Calculated properties

r²SCAN predicts that Cd3ZnS4 [P-43m] has a distance to the next valence band of 0.00 eV. r2SCAN+rVV10 predicts that tetragonal In1 Na1 Te2 [I4/mcm, tetragonal] has a distance to the next valence band of 0.20 eV. r2SCAN+rVV10 predicts that C4H4BaO6 [P212121] has a distance to the next valence band of 0.00 eV. r2SCAN+rVV10 gives orthorhombic Be1 Ge1 Rb2 Se4 [Fddd, orthorhombic] a distance to the next valence band of 0.00 eV. r²SCAN gives huntite-type neodymium gallium borate a distance to the next valence band of 0.33 eV. r2SCAN+rVV10 predicts that C14H18Br2I2N2 [P-1] has a distance to the next valence band of 0.04 eV. r2SCAN+rVV10 predicts that Cs5Au2OI [Immm] has a distance to the next valence band of 0.60 eV. r2SCAN+rVV10 gives Na4Dy3ScTe8 [R-3m] a distance to the next valence band of 0.00 eV.